DFT results

Calculations on Ba4Ca3SrTe8 [R-3m] with vdW-DF (remark: doubtful: it includes the strain energy of another functional's geometry) yield an energy of mixing from BaSrTe2 and BaCaTe2 in the R-3m structure of 3.669 meV/atom.